When near-interfacial V_O in an amorphous La2O3/SiO2 bilayer, both layers amorphous (4.0 Å into the amorphous La2O3 from interface 2, at a site bonded to 4 La) is calculated with HSE (remark: one site in one model; shallow levels aren't counted; the defect moves or rebonds away from this site; a lower structure may be missing), the stable defect charge at EF − EV = 0, with EV that of a-La2O3 is 2 e and the stable charge state at the CBM of amorphous La2O3 is -2 e.